First-principles data

| Crystal | Space group | Functional | Result |
|---|---|---|---|
| tetragonal La5BaTe8 | I-4, no. 82 | r²SCAN+rVV10 | density ρ 6.62 g/cc; energy above the convex hull of competing phases 5 meV atom⁻¹; E_coh 5.01 eV per atom; N(E_F) 0.63 per eV per atom |
| ScNiGa2 | Cmcm | r²SCAN | density ρ 6.60 g/cc; energy above the convex hull of competing phases -44 meV atom⁻¹; E_coh 4.28 eV per atom; N(E_F) 0.37 per eV per atom |
| triclinic AlGa3Sm4Sr4O16 | P1, no. 1 | rev-vdW-DF2 | density ρ 6.21 g/cc; energy above the convex hull of competing phases 10 meV atom⁻¹ |
| Zn2Ni(BF4)2F6 | R-3 | r²SCAN+rVV10 | density ρ 3.74 g/cc; energy above the convex hull of competing phases 0 meV atom⁻¹; E_coh 4.34 eV per atom |